RPBE on rescaled r2SCAN geometries run on Mo (Im-3m), Si-C pair (Si on Mo's site and interstitial C), 108-site supercell (remark: not checked against measurements; the interaction reaches far, so further shells and periodic images may matter) finished: binding energy of the lowest-energy configuration found (positive = attractive) = 0.575 eV